zinc-blende GaAs (space group F-43m), As on Ga's site, net spin 0 μB at charge +2 and 1 μB at charge +1 / r2SCAN meta-GGA (remark: such values missed their lab check) / relaxation energy in charge state +2, from the equilibrium geometry of charge state +1 0.14 eV / Huang–Rhys factor on the q = +2 potential energy surface, starting from the q = +1 structure 7.0 / ħω_eff, charge state q = +2, along the +2/+1 configuration coordinate 19 meV / relaxation energy in charge state +1, from the equilibrium geometry of charge state +2 0.15 eV / Huang–Rhys factor on the q = +1 potential energy surface, starting from the q = +2 structure 7.4 / ħω_eff, charge state q = +1, along the +2/+1 configuration coordinate 19 meV
Al (space group Fm-3m), cleavage through a sheet of Ca on Al sites in the (111) plane, 3.63 Ca per nm² or 1 per 4 primitive cells of the plane, neutral cell, cut between atomic planes 2.30 Å apart, with Ca in the crystal before cleaving / r2SCAN meta-GGA / Bader charge on Ca 1.02 e / minimum Ca-Al distance 2.82 Å / dilation normal to the plane of the sheet 0.28 Å
ZnInGaO4 (IGZO) (space group R3m, rhombohedral), S_O, ordered model, O site with 1 Ga and 3 Zn nearest neighbors, neutral defect density 1e20 cm⁻³, isotropic average / HSE06 (partly with r²SCAN force constants) + T-matrix and Boltzmann transport (remark: the same calculation in r2SCAN missed its lab check; the real, disordered material conducts heat much less well) / phonon thermal conductivity at 200 K 36.6 W m⁻¹ K⁻¹ / phonon thermal conductivity at 400 K 15.9 W m⁻¹ K⁻¹ / phonon thermal conductivity at 600 K 10.2 W m⁻¹ K⁻¹
Cu (111), bare, reaction EtSH → SH* + C2H5* (EtSH = ethanethiol), in-plane cell area 0.88 nm² / r²SCAN+rVV10 / partial charge of the reacting C atom at the transition state from Bader analysis -0.04 e / partial charge of the reacting S atom at the transition state from Bader analysis -0.33 e
Al(CH3)2Cl* + ScCl3* → Al(CH3)2Cl2* + ScCl2* on Al3Sc(111) (Al/Sc termination) / harmonic transition-state theory on RPBE//rev-vdW-DF2 (remark: only an estimate, as no saddle converged) / 200 °C forward rate constant per site at unit coverages, log10(k/s⁻¹) 1.9 / 300 °C forward rate constant per site at unit coverages, log10(k/s⁻¹) 3.8 / 400 °C forward rate constant per site at unit coverages, log10(k/s⁻¹) 5.2 / lg(k_rev/s⁻¹) at 300 °C, site-normalised, unit coverages 11.5
Rh(acac)3/NH3 thermal ALD process for Rh on Rh(111), doses: 10 Pa for 2 s then 100 Pa for 10 s, with 5 s purges, acac: acetylacetonate / a mean-field microkinetic model on optB88-vdW//rev-vdW-DF2 (worse than guessing on published processes) (remark: this model missed its lab check; the model has no sink for the precursor's carbon, so any that stays limits growth; self-limited growth) / net areal density of Rh atoms added per cycle at 400 °C 0.88 atoms/nm²
TiN (titanium(III) nitride) (space group Fm-3m, cubic), V_Ti–O complex, O coordinated by 3 Ti and 4 N / r2SCAN meta-GGA (remark: rough, from a coarse k-mesh) / relaxation volume 5.5 Å^3
Ru substituting for Ni at the Σ3 (112)[1-10] symmetric tilt grain boundary in CsCl-type NiAl, most stable site, one solute atom per 0.80 nm² / r2SCAN meta-GGA / smallest Ru-Al spacing around the Ru solute 2.50 Å / smallest Ru-Ni spacing around the Ru solute 2.89 Å / Bader charge of the Ru solute -3.34 e / V_Vor(Ru solute) 12.6 Å^3
Ta(NH)Cl5* → Ta(NH)Cl4* + Cl* on the N-terminated ε-TaN(10-11) surface / harmonic transition-state theory on optB88-vdW//rev-vdW-DF2 (remark: the same calculation in rev-vdW-DF2 missed its lab check on barriers; a bond is so stretched that an adsorbate may be little more than its pieces) / lg(k_rev/s⁻¹) at 300 °C, site-normalised, unit coverages -10.4
(In, La)-codoped w-AlN with In on 12.5% and La on 12.5% of cation sites, zero stress, one Al36In6La6N48 special quasirandom structure (SQS), single-domain / r²SCAN+rVV10 (remark: this method missed its lab check) / d33 7.8 pm/V / d31 -3.5 pm/V / d15 -6.6 pm/V / d33,f of a substrate-clamped film along the c axis 5.32 pm/V
an extra O atom in amorphous Ti35Al15N50, mean over cells, no tunneling / PBEsol + harmonic transition-state theory on rescaled r²SCAN geometries and vibrations (remark: not checked against measurements; the glass itself settled at a saddle, which makes this unsure; a most stable site has a host atom moved to another place, and a lower one may have been missed; leaves out a cell with no converged saddle; for H in metallic glasses such barriers are mostly above the measured ones; a learned potential made the glass; may be off by several orders of magnitude) / log₁₀ D (D in m²/s) at 25 °C -62.2 / log₁₀ D (D in m²/s) at 100 °C -51.0 / log₁₀ D (D in m²/s) at 400 °C -31.2
β-Si3N4(0001) with 6.0 × 10¹⁴ F/cm² and 6.0 × 10¹⁴ NH/cm², etch step (*N)2(*NH)SiF + H2O(g) → (*N)2SiF(OH)···*NH2 (H2O adding across the Si-N back bond (to *NH)), A_cell = 1.50 nm² / r²SCAN+rVV10 (remark: not checked against measurements) / adsorption energy of the pre-reaction complex (negative if exothermic) -0.45 eV / product energy relative to the separated reactants 0.54 eV